DFT results

formula & method & remark & result \\
\hline
a single Fe adatom at a B step (with a triangular microfacet) of Ag(111) & RPBE & the same calculation in r2SCAN+rVV10 missed its lab check on barriers & hopping barrier on the upper terrace 0.059 eV; hopping barrier along the step's foot 0.324 eV; barrier for descending the step by a hop, from its upper edge 0.413 eV; Ehrlich-Schwoebel barrier by a hop (descent saddle less terrace saddle) 0.352 eV; barrier for descending the step by exchange, from its upper edge 0.072 eV; Ehrlich-Schwoebel barrier by exchange (descent saddle less terrace saddle) 0.011 eV \\
individual Zn adatom at the Al(111) B-step with triangular microfacets & RPBE & the same calculation in r2SCAN+rVV10 missed its lab check on barriers & hopping barrier on the upper terrace 0.073 eV; hopping barrier along the step's foot 0.223 eV; barrier for descending the step by a hop, from its upper edge 0.035 eV; Ehrlich-Schwoebel barrier by a hop (descent saddle less terrace saddle) 0.065 eV; barrier for descending the step by exchange, from its upper edge 0.041 eV; Ehrlich-Schwoebel barrier by exchange (descent saddle less terrace saddle) 0.072 eV \\
a single Bi adatom at a B step (with a triangular microfacet) of Ir(111) & r2SCAN+rVV10 & this method missed its lab check on barriers; the program warned about an electronic state & hopping barrier on the upper terrace 0.270 eV; barrier for descending the step by a hop, from its upper edge 0.606 eV; Ehrlich-Schwoebel barrier by a hop (descent saddle less terrace saddle) 0.191 eV \\
a single In adatom at an A step (with a square microfacet) of Re(0001) & PBEsol & the same calculation in r2SCAN+rVV10 missed its lab check on barriers & hopping barrier on the upper terrace 0.061 eV; hopping barrier along the step's foot 0.337 eV; barrier for descending the step by a hop, from its upper edge 0.186 eV; Ehrlich-Schwoebel barrier by a hop (descent saddle less terrace saddle) 0.197 eV; barrier for descending the step by exchange, from its upper edge 0.804 eV; Ehrlich-Schwoebel barrier by exchange (descent saddle less terrace saddle) 0.815 eV \\
a single Zr adatom at a B step (with a triangular microfacet) of Zr(0001) & PBEsol & the same calculation in r2SCAN+rVV10 missed its lab check on barriers & hopping barrier on the upper terrace 0.014 eV; hopping barrier along the step's foot 0.291 eV; barrier for descending the step by a hop, from its upper edge 1.268 eV; Ehrlich-Schwoebel barrier by a hop (descent saddle less terrace saddle) 1.141 eV; barrier for descending the step by exchange, from its upper edge 0.187 eV; Ehrlich-Schwoebel barrier by exchange (descent saddle less terrace saddle) 0.061 eV \\
individual Al adatom at the Rh(111) B-step with triangular microfacets & RPBE & the same calculation in r2SCAN+rVV10 missed its lab check on barriers & hopping barrier on the upper terrace 0.175 eV; hopping barrier along the step's foot 0.275 eV; barrier for descending the step by a hop, from its upper edge 0.522 eV; Ehrlich-Schwoebel barrier by a hop (descent saddle less terrace saddle) 0.405 eV; barrier for descending the step by exchange, from its upper edge 0.324 eV; Ehrlich-Schwoebel barrier by exchange (descent saddle less terrace saddle) 0.207 eV \\
lone Sb adatom at a step of Pt(100) whose edge runs along a close-packed row & PBEsol & the same calculation in r2SCAN+rVV10 missed its lab check on barriers & hopping barrier on the upper terrace 1.204 eV; hopping barrier along the step's foot 0.640 eV; barrier for descending the step by a hop, from its upper edge 1.288 eV; Ehrlich-Schwoebel barrier by a hop (descent saddle less terrace saddle) 0.176 eV; barrier for descending the step by exchange, from its upper edge 1.446 eV; Ehrlich-Schwoebel barrier by exchange (descent saddle less terrace saddle) 0.333 eV \\
a single Fe adatom at an A step (with a square microfacet) of Hf(0001) & PBEsol & the same calculation in r2SCAN+rVV10 missed its lab check on barriers; a lower route may have been missed; functionals disagree on its spin & hopping barrier on the upper terrace 0.366 eV; hopping barrier along the step's foot 0.935 eV \\
individual Cu adatom at the Zn(0001) B-step with triangular microfacets & r2SCAN+rVV10 & this method missed its lab check on barriers & hopping barrier on the upper terrace 0.036 eV; hopping barrier along the step's foot 0.352 eV; barrier for descending the step by a hop, from its upper edge 0.044 eV; Ehrlich-Schwoebel barrier by a hop (descent saddle less terrace saddle) 0.008 eV; barrier for descending the step by exchange, from its upper edge 0.026 eV; Ehrlich-Schwoebel barrier by exchange (descent saddle less terrace saddle) -0.010 eV \\
a single Au adatom at a B step (with a triangular microfacet) of Pd(111) & RPBE & the same calculation in r2SCAN+rVV10 missed its lab check on barriers; the slab's magnetism may be an artefact & hopping barrier on the upper terrace 0.103 eV; hopping barrier along the step's foot 0.390 eV; barrier for descending the step by a hop, from its upper edge 0.369 eV; Ehrlich-Schwoebel barrier by a hop (descent saddle less terrace saddle) 0.213 eV; barrier for descending the step by exchange, from its upper edge 0.399 eV; Ehrlich-Schwoebel barrier by exchange (descent saddle less terrace saddle) 0.243 eV \\
a single Zn adatom at a B step (with a triangular microfacet) of Ru(0001) & r2SCAN+rVV10 & this method missed its lab check on barriers; the program warned about an electronic state; the slab's magnetism may be an artefact & hopping barrier on the upper terrace 0.104 eV; barrier for descending the step by a hop, from its upper edge 0.467 eV; Ehrlich-Schwoebel barrier by a hop (descent saddle less terrace saddle) 0.479 eV \\